Computed values

formula; space group; case; method; result
Ca2CoWS6; Fm-3m; at 8 GPa; GGA-PBE; largest spin moment on one atom 0.736 μB
ZrSSe; -; isolated sheet; r²SCAN; ionization potential 6.24 eV
Re4S3Se3Te2; P3m1; on the lattice of W4S3Se3Te2; DFT-LDA; "density of states within about 0.4 eV of the Fermi level 0.809 states/eV per atom; largest spin moment on one atom 0.052 μB"
rhombohedral Cu₂Co₃Ni₃; R3̄m; -; GGA-PBEsol; "density of states within about 0.2 eV of the Fermi level 1.361 states/eV per atom; spin polarisation near the Fermi level -75.61 %; largest spin moment on one atom 1.873 μB"
rhombohedral CrFeO₃; R32; -; PET-OMat-S (machine-learned potential); "shear modulus (Hill average) 93.79 GPa; Young's modulus (Hill average) 242.2 GPa; elastic constant C11 324.2 GPa; elastic constant C12 142.8 GPa; elastic constant C13 130.0 GPa; elastic constant C33 288.9 GPa"
monoclinic WSTe; Pm; under biaxial strain of -1% in the (001) plane; rev-vdW-DF2; "lattice constant a 5.708 Å; lattice constant b 3.313 Å; lattice constant c 13.69 Å; density 8.809 g/cm³; mean distance to the nearest neighbour 2.518 Å; shortest distance from Te to its first shell of neighbours 2.707 Å"
monoclinic Ca₃LaVO₆; C2/c; -; r²SCAN; largest spin moment on one atom 1.770 μB
NbS₂Br₂; -; isolated sheet; GGA-PBEsol; ionization potential 5.55 eV